Calculated properties

amorphous In-Ga-Zn-O (In:Ga:Zn = 3:2:1), O atom (bonded to 2 In and 1 Ga; 3.03 Å from the defect) at an O vacancy (charge +2; the missing O was bonded to 4 In; nearest metals In at 2.4 Å, In at 2.4 Å, In at 2.6 Å, In at 2.7 Å and Ga at 3.3 Å); r²SCAN (remark: not checked against measurements; a learned potential made the glass; includes a lasting rearrangement of the glass; without the cell's charged background, about 0.2 eV higher per unit of positive charge; with the core hole its sign may differ); initial-state O 1s core-level binding energy shift relative to the O average in the defect-free film -0.05 eV; O 1s binding energy shift in the initial-state approximation, relative to the same atom without the defect 0.20 eV